DFT results

* sinoite (disilicon dinitride oxide), Ti(Si), net spin 1 μB at charge -1 and 2 μB at charge -2: HSE06 (remark: one charge is never the lowest (negative U)) mass-weighted displacement ΔQ between the charge states (-1/-2) 1.58 amu^½ Å, largest displacement of an atom between the charge states (-1/-2) 0.21 Å
* V_As close to the interface of Al₂O₃ and As-terminated In₀.₅Ga₀.₅As(001), 6.8 Å into the In0.5Ga0.5As from interface 1, the upper As-terminated (001) face of In0.5Ga0.5As against Al2O3, at a site bonded to 2 Ga + 2 In: HSE06 (remark: one site in one model; one charge is only metastable; this method missed its lab check; includes rebonding) mass-weighted displacement ΔQ between the charge states (+1/-1) 11.9 amu^½ Å
* β-Ga2O3 (C2/m), Ca on Ga's site next to a vacancy of Ga, on the Ga site with 4 O neighbours at a mean 1.84 Å and the Ga site with 6 O neighbours at a mean 2.00 Å, net spin 2 μB at charge 0 and 1 μB at charge -1: DD-r2SCAN (remark: the same atoms are lower as another defect) mass-weighted displacement ΔQ between the charge states (0/-1) 2.77 amu^½ Å, largest displacement of an atom between the charge states (0/-1) 0.19 Å
* V_O near the interfaces of a HfO₂/SiO₂ bilayer on Si(001), 0.4 Å into the amorphous SiO2 from interface 3, the second interface of SiO2 with HfO2, at a site bonded to 2 Hf + 1 Si: HSE06 (remark: one site in one model; one charge is only metastable; this method missed its lab check; includes rebonding) mass-weighted displacement ΔQ between the charge states (+1/0) 12.7 amu^½ Å
* InGaZnO4 (P2/m), Al on Zn's site next to a vacancy of In, with its cations ordered, on the In site with 6 O neighbours at a mean 2.19 Å, net spin 1 μB at charge +1 and 2 μB at charge 0, in a metastable form at charge +1: HSE06 (remark: the same atoms are lower as another defect; may be a broken-symmetry spin state; one charge is never the lowest (negative U); the spin is unsure) mass-weighted displacement ΔQ between the charge states (+1/0) 3.38 amu^½ Å, largest displacement of an atom between the charge states (+1/0) 0.22 Å
* wurtzite GaN (P63mc), Al on Ga's site next to Li on Ga's site, net spin 3 μB at charge +1 and 2 μB at charge 0: HSE06 (remark: the same atoms are lower as another defect; the spin is unsure) mass-weighted displacement ΔQ between the charge states (+1/0) 1.76 amu^½ Å, largest displacement of an atom between the charge states (+1/0) 0.16 Å
* diamond cubic elemental silicon, (Bi(Si)–Pt(Si)) defect complex, net spin 1 μB at charge 0 and 0 μB at charge -1, in a metastable form at charge -1: r2SCAN (remark: the spin is unsure) mass-weighted displacement ΔQ between the charge states (0/-1) 1.56 amu^½ Å, largest displacement of an atom between the charge states (0/-1) 0.07 Å
* substitutional N on an O site near the amorphous Al₂O₃/amorphous In₃GaZn₂O₈ interface, 2.4 Å into the amorphous In3GaZn2O8 from interface 1, at a site bonded to 2 Ga + 1 Zn: HSE06 (remark: one site in one model; a metastable level; the glass itself may hold the carrier; includes a wider rearrangement of the stack; not converged with the cell's size; this method missed its lab check; includes rebonding) mass-weighted displacement ΔQ between the charge states (+3/+2) 24.0 amu^½ Å
* near-interface V_C at the polar faces of 4H-SiC under nitrided SiO₂, 5.8 Å into the 4H-SiC from interface 2, the C face, (000-1), of 4H-SiC against nitrided SiO2, at a site bonded to 4 Si: HSE06 (remark: one site in one model; this method missed its lab check; includes rebonding) mass-weighted displacement ΔQ between the charge states (0/-2) 6.1 amu^½ Å
* m-hafnium(IV) oxide, (Al(Hf)–Vac(O)) defect complex, on the O site with 4 Hf neighbours at a mean 2.20 Å, net spin 0 μB at charge -1 and 1 μB at charge -2: HISS (remark: the pair isn't bound at some charges) mass-weighted displacement ΔQ between the charge states (-1/-2) 2.46 amu^½ Å, largest displacement of an atom between the charge states (-1/-2) 0.17 Å
* tetragonal strontium titanium trioxide, Cd(Ti), net spin 0 μB at charge 0 and 1 μB at charge -1: HISS (remark: one charge is never the lowest (negative U); depends on the cell's size; may include a distortion of the host itself) mass-weighted displacement ΔQ between the charge states (0/-1) 5.44 amu^½ Å, largest displacement of an atom between the charge states (0/-1) 0.61 Å
* cubic zinc monosulfide, Vac(Zn), net spin 0 μB at charge 0 and 1 μB at charge -1: r2SCAN (remark: the spin is unsure; one charge is never the lowest (negative U); less sure for a partly filled level) mass-weighted displacement ΔQ between the charge states (0/-1) 10.22 amu^½ Å, largest displacement of an atom between the charge states (0/-1) 0.82 Å